## Ge2SeS (Pmn2_1, #31)
r²SCAN+D4 results
calculated density: 4.70 g cm⁻³